DFT results

| compound | symmetry | system | method | result |
|---|---|---|---|---|
| trigonal ordered ZnSe₀.₅S₀.₅ | #156 | - | DFT (r2SCAN) | fixed-lattice el-ph contribution to dE_g/dT at 300 K -0.44 meV/K; explicit (electron-phonon) part of the zero-point shift of Eg -81 meV; constant-volume vibrational band-gap renormalisation at 300 K -174 meV |
| tetragonal Li₅Pt₂H₉ | #140 | - | HSE06 + spin-orbit coupling | undoped Seebeck coefficient α at 600 K (scattering rate ∝ DOS) -651 uV/K; undoped Seebeck coefficient α at 900 K (scattering rate ∝ DOS) -458 uV/K |
| Al2SbP | P-4m2 | - | HSE06 + spin-orbit coupling | σ/τ (undoped, 600 K) 0.00012 ×10¹⁸ per Ω m s; σ/τ (undoped, 900 K) 0.0077 ×10¹⁸ per Ω m s |
| β-SrSi₂ | #141 | hole transport | HSE06 + spin-orbit coupling | Seebeck coefficient (1e+18 cm⁻³ doping, 300 K) -1 uV/K; Seebeck coefficient (1e+19 cm⁻³ doping, 300 K) -1 uV/K; Seebeck coefficient (1e+20 cm⁻³ doping, 300 K) -1 uV/K; Seebeck coefficient (1e+21 cm⁻³ doping, 300 K) 0 uV/K |